First-principles data

ordered HgS0.8Se0.2 (R3m, rhombohedral) | DFT (PBEsol) | shear modulus (Hill average): 15.31 GPa | Young's modulus (Hill average): 42.22 GPa | elastic constant C11: 84.29 GPa | elastic constant C12: 47.45 GPa | elastic constant C13: 42.31 GPa | elastic constant C33: 90.96 GPa
InAgMgSi (Cm, monoclinic) | PBEsol+D3 (remark: doubtful: it includes the strain energy of another functional's geometry) | formation energy: 0.0 eV per atom